| compound | symmetry | theory | result |
|---|---|---|---|
| monoclinic RbCuCl4 | No. 14 | r²SCAN+rVV10 | nearest neighbours (Cu–Cl) 2.15 Å; nearest neighbours (Rb–Cl) 3.29 Å |
| tetragonal Ag2MgF4 | No. 139 | DFT (r2SCAN) | nearest neighbours (Mg–F) 1.94 Å; nearest neighbours (Ag–F) 2.29 Å |
| Ag3BiF8 | P2 | DFT (r2SCAN) | nearest neighbours (Ag–F) 2.11 Å; nearest neighbours (Bi–F) 2.16 Å |
| trigonal NaInPaCl6 | No. 163 | r²SCAN+rVV10 | nearest neighbours (Pa–Cl) 2.66 Å; nearest neighbours (Na–Cl) 2.78 Å; nearest neighbours (In–Cl) 3.12 Å |
| triclinic C24H20Cl2N4 | No. 2 | r²SCAN+rVV10 | nearest neighbours (C–H) 1.08 Å; nearest neighbours (C–N) 1.27 Å; nearest neighbours (C–C) 1.37 Å; nearest neighbours (C–Cl) 1.75 Å |
| K3TlMn2Cl9 | P-3m1 | r²SCAN+U+rVV10 | nearest neighbours (Mn–Cl) 2.44 Å; nearest neighbours (Tl–Cl) 2.77 Å; nearest neighbours (K–Cl) 3.40 Å |
| cubic Ra2NbMoO6 | No. 225 | r²SCAN+U | nearest neighbours (Nb–O) 2.01 Å; nearest neighbours (Mo–O) 2.15 Å; nearest neighbours (Ra–O) 2.94 Å |
| cubic HfCo4Rh | No. 216 | DFT (r2SCAN) | nearest neighbours (Co–Co) 2.38 Å; nearest neighbours (Hf–Co) 2.79 Å; nearest neighbours (Co–Rh) 2.80 Å |
| elpasolite Rb2KBiF6 | - | DFT (r2SCAN) | nearest neighbours (Bi–F) 2.25 Å; nearest neighbours (K–F) 2.50 Å; nearest neighbours (Rb–F) 3.36 Å |
| HfCu4Al | F-43m | DFT (r2SCAN) | nearest neighbours (Cu–Cu) 2.43 Å; nearest neighbours (Cu–Al) 2.85 Å; nearest neighbours (Hf–Cu) 2.85 Å |
| tetragonal ScIn2Ga | No. 123 | DFT (r2SCAN) | nearest neighbours (In–In) 3.06 Å; nearest neighbours (Sc–Ga) 3.06 Å |
| monoclinic Ba2Mg2Bi3 | No. 12 | r²SCAN+rVV10 | nearest neighbours (Mg–Bi) 2.89 Å; nearest neighbours (Bi–Bi) 3.02 Å; nearest neighbours (Ba–Bi) 3.52 Å |
| EuHfAs2 | R-3m | DFT (r2SCAN) | nearest neighbours (Hf–As) 2.74 Å; nearest neighbours (Eu–As) 2.99 Å |
| monoclinic AuBr2Cl | No. 14 | r²SCAN+rVV10 | nearest neighbours (Au–Cl) 2.29 Å; nearest neighbours (Au–Br) 2.41 Å |
| monoclinic Pd8AlBi2 | No. 12 | DFT (r2SCAN) | nearest neighbours (Pd–Al) 2.58 Å; nearest neighbours (Pd–Bi) 2.73 Å |
| Ta2NbRu | Fm-3m | DFT (r2SCAN) | nearest neighbours (Ta–Nb) 2.78 Å; nearest neighbours (Ta–Ru) 2.78 Å |
| Rb3Sm2AcTe6 | C2/m | r²SCAN+rVV10 | nearest neighbours (Sm–Te) 3.17 Å; nearest neighbours (Ac–Te) 3.31 Å; nearest neighbours (Rb–Te) 3.57 Å |
| monoclinic Sc6GaSe3S2 | No. 12 | DFT (r2SCAN) | nearest neighbours (Sc–S) 2.59 Å; nearest neighbours (Sc–Ga) 2.64 Å; nearest neighbours (Sc–Se) 2.74 Å |
| tetragonal Ta5Cu4Si4 | No. 87 | DFT (r2SCAN) | nearest neighbours (Cu–Si) 2.32 Å; nearest neighbours (Ta–Si) 2.59 Å |
| trigonal NaCdIrCl6 | No. 163 | r²SCAN+rVV10 | nearest neighbours (Ir–Cl) 2.35 Å; nearest neighbours (Cd–Cl) 2.62 Å; nearest neighbours (Na–Cl) 2.79 Å |
| tetragonal Y2CoCu3Ga4 | No. 115 | DFT (r2SCAN) | nearest neighbours (Cu–Ga) 2.38 Å; nearest neighbours (Co–Ga) 2.40 Å; nearest neighbours (Y–Ga) 3.11 Å |
| tetragonal LaMnNiGe2 | No. 119 | DFT (r2SCAN) | nearest neighbours (Mn–Ge) 2.47 Å; nearest neighbours (Ni–Ge) 2.47 Å; nearest neighbours (La–Ge) 3.25 Å |
| tetragonal Y2Rh4InGe3 | No. 115 | DFT (r2SCAN) | nearest neighbours (Rh–Ge) 2.38 Å; nearest neighbours (Rh–In) 2.61 Å; nearest neighbours (Y–Rh) 3.15 Å |
| rhombohedral Na2GaPuBr6 | No. 146 | r²SCAN+rVV10 | nearest neighbours (Pu–Br) 2.87 Å; nearest neighbours (Na–Br) 2.90 Å; nearest neighbours (Ga–Br) 3.01 Å |